Simulation summary

1. Ba₂ScOsO₆ (space group I4/mmm, No. 139): r2SCAN mass density 7.41 g/cm3, cohesive energy per atom 6.11 eV atom⁻¹
2. CuBr₂Cl₄ (space group P-1, No. 2): PBE mass density 2.25 g/cm3, cohesive energy per atom 1.97 eV atom⁻¹
3. Pd₄Ga (space group I4/m, No. 87): PBE mass density 10.88 g/cm3, cohesive energy per atom 3.87 eV atom⁻¹, D(E_F) 0.48 per eV per atom
4. La2NiMnO6 (space group P21/c): r2SCAN+U mass density 6.91 g/cm3, energy relative to competing phases 46 meV atom⁻¹, D(E_F) 0.11 per eV per atom